crystal; symmetry; case; theory; remark; result
InGaZnO4; P2/m; interstitial F, with its cations ordered, net spin 1 μB at charge 0 and 0 μB at charge -1; HSE06; "one vibration describes it poorly; such values missed their lab check"; "Huang–Rhys factor in charge state 0, starting from the geometry of charge state -1 38; effective mode energy in charge state 0, one-dimensional 0/-1 configuration coordinate 20 meV; Huang–Rhys factor in charge state -1, starting from the geometry of charge state 0 65; effective mode energy in charge state -1, one-dimensional 0/-1 configuration coordinate 26 meV"
O vacancy near the amorphous HfO2/amorphous Al2O3 interface; -; 0.5 Å into the amorphous Al2O3 from interface 2, at a site bonded to 2 Al + 1 Hf, Fermi level at the VBM of amorphous HfO2, against O2 molecules; r2SCAN; "one site in one model; a nearby site is lower; a lower state of another sort isn't counted; not converged with the cell's size; a lower structure may be missing; not checked against measurements"; formation energy, charge state +2 1.61 eV